Crystal; Space group; System; Functional; Remark; Result; experimental value
MgTe; -; (10-10) film, about 7 Å thick, with Se for the outermost Te; DFT (PBE); -; "mean distance to the nearest neighbour 2.825 Å; height between the outermost atoms 5.412 Å; distance from a replaced site to the nearest atom of the rest of the film 2.778 Å"; -
wolframite-type ScTaO4; P2/c; -; DFT-LDA; -; calculated smallest direct gap 4.024 eV; -
vanadium diselenide; P-3m1, no. 164; -; DFT-LDA; not the ground state; "density of states within about 0.2 eV of the Fermi level 0.785 states/eV per atom; mean Fermi velocity 3.122 10⁵ m/s; largest spin moment on one atom 0.002 μB"; -
CoCu(11-20) slab; P-6m2, no. 187; t_film = 7.4 Å; DFT (PBEsol); -; net magnetic moment 0.8 μB per atom; -
O8TiV3; C2/m, no. 12; Bi_V (site 2 of 2), 1 of 9 replaced; DFT (PBEsol); -; "density of states within about 0.4 eV of the Fermi level 0.402 states/eV per atom; spin polarisation near the Fermi level 80.17 %; net spin moment of the cell 7 μB; largest spin moment on one atom 0.796 μB"; -
tantalum carbide; -; slab cut parallel to the (110) plane, thickness ~8 Å, W replacing the outermost Ta atoms; DFT (PBEsol); -; density of states within about 0.2 eV of the Fermi level 0.568 states/eV per atom; -
WMoGe2Si2; P4mm; -; DFT (PBEsol); doubtful: it includes the strain energy of another functional's geometry; formation energy -0.3 eV per atom; -
ordered W0.75Mo0.25Si2(010) slab; Cmmm, no. 65; t_film = 3.9 Å; DFT (PBE); -; work function 4.5 eV; -
Mo2S5Se3SnTa; P3m1, no. 156; -; PBE+D3(BJ); -; "density 6.252 g/cm³; mean distance to the nearest neighbour 2.503 Å; lattice constant a 3.318 Å; lattice constant c 24.75 Å; mean distance from S to its 3 nearest neighbours 2.459 Å; mean distance from Se to its 3 nearest neighbours 2.628 Å"; -
NiWO4; P2/c; Cr substituting for Ni, 1 in 4; rSCAN; -; "calculated widest gap near the Fermi level 1.428 eV; calculated gap between filled and empty levels 0.000 eV"; undoped NiWO4 (wolframite, P2/c): band gap 2.97 eV
NbO5Ta(010) slab; P2_1/m, no. 11; t_film = 9.6 Å; DFT (PBE); -; ionization potential 6.1 eV; -
Al2AsGaSb2(010) slab; Imm2, no. 44; t_film = 6.4 Å; DFT (PBE); -; ionization potential 5.0 eV; -
LaRhSi3(100) slab; I4mm, no. 107; t_film = 8.5 Å; optB88-vdW; -; work function 4.2 eV; -
ScTaAl2; Pmn21; (100) surface, 7.6 Å film; BLYP; doubtful: it includes the strain energy of another functional's geometry; surface energy 1.0 J/m²; -
zirconium trialuminide; C2/m, no. 12; Ta_Zr, 1 of 8 replaced; PET-OMAD-S (machine-learned potential); -; substitution energy 1.1 eV; -
GeS2Se2Sn; Pm, no. 6; two-dimensional structure, 1L; rev-vdW-DF2; doubtful; ionization potential 6.0 eV; -